Calculated properties

cubic yttrium sesquioxide in No. 206, complex of fluorine substituting for oxygen and silicon substituting for yttrium, charge state -2, at the Y site coordinated by 6 O at 2.25–2.33 Å
functional: DFT-r2SCAN
remark: such values missed their lab check, which had only other elements
initial-state Y 3d binding-energy shift from the perfect crystal (one atom 2.7 Å from the defect's centre, the 3rd highest in value of 3 sorts there): -0.44 eV
initial-state Y 3d binding-energy shift from the perfect crystal (one atom 2.7 Å from the defect's centre, the 2nd highest in value of 3 sorts there): -0.36 eV
initial-state Y 3d binding-energy shift from the perfect crystal (one atom 2.7 Å from the defect's centre, the highest in value of 3 sorts there): -0.24 eV
initial-state Y 3d binding-energy shift from the perfect crystal (one atom 3.7 Å from the defect's centre): -0.62 eV
initial-state Y 3d binding-energy shift from the perfect crystal (one atom 3.9 Å from the defect's centre): -0.52 eV
initial-state Y 3d binding-energy shift from the perfect crystal (one atom 4.3 Å from the defect's centre, the lower in value of 2 sorts there): -0.82 eV